Calculated properties

With r²SCAN, we obtain for the H_i–O_i center in ferroelectric orthorhombic HfO2 (most stable geometry for each charge state) (remark: not checked against measurements) an ε(−/+) − E_v of 1.15 eV, a pressure coefficient of ε(+1/-1) − E_V of 4 meV/GPa and a pressure coefficient of E_C − ε(+1/-1) of 7 meV/GPa.

With r²SCAN + Landauer transport, we obtain for C at the Σ7 (321)[-111] symmetric tilt grain boundary in fcc Ir (interstitial, 1.21 solute atoms per nm²) (remark: this method missed its lab check on pure metals' clean boundaries; may not be converged) an additional specific resistance due to the solute of -0.063 fΩ m², an ASR (area-specific resistance) of 0.692 fΩ m², an average reflection probability R of 58.1 % and a specific Landauer conductance (per unit area) of 0.8389 ×10¹⁵ S/m².

Calculations on gaseous GeH2I (name: iodogermyl radical) with binary-encounter-Bethe (BEB) theory on Hartree-Fock orbitals with an ωB97M-V threshold (remark: not checked against measurements) yield a total electron-impact ionization cross section at the peak of 9.84 Å² and an electron energy at the ionization cross section maximum of 54 eV.

Calculations on the reaction Al* + 3 F* + 3 SiH4(g) → Al vacancy + AlH3(g) + 3 SiH3F(g) at a top Al atom (originally bonded to 3 F and 3 O) on fluorinated α-phase Al2O3(0001) with 10.2 F per square nanometre (rebuilt surface, 1.37 nm² simulation cell) with r²SCAN+rVV10 (remark: this method missed its lab check on which materials etch; the starting site has a lower form; the surface has many rebuilt forms, and lower ones may exist) yield an overall energy of reaction per atom etched of 6.60 eV.

Calculations on gaseous PhCF3 (name: trifluoromethylbenzene) with r²SCAN-D4//ωB97X-D3(BJ) yield an adiabatic ionisation energy of 9.43 eV.

With r²SCAN+rVV10//rev-vdW-DF2, we obtain for SiH3SiH2 adsorbed on Si-terminated CoSi2(111) precovered with 3.6 CO per nm² (1.12 nm² cell) (remark: the same calculation in rev-vdW-DF2 missed its lab check on clean surfaces) a formation energy referenced to gas-phase SiH4 and H2 of -0.77 eV.

With r²SCAN+rVV10//PBE0-D3(BJ), we obtain for the gas-phase reaction Al(N(CH3)2)2(dmap) → Al(N(CH3)2)2 + dmap (dmap: 1-dimethylamino-2-propoxide) (remark: not checked against measurements) an enthalpy of reaction at 298 K of 519.5 kJ mol⁻¹.

Calculations on gaseous Sb(NMe2) (name: (dimethylamido)antimony) with B2GP-PLYP-D3(BJ)//ωB97X-D3(BJ) (remark: the singlet is spin-contaminated, so the true gap may differ much; a ground state's spin is unsure) yield an electronic energy difference (singlet minus triplet) of 0.13 eV.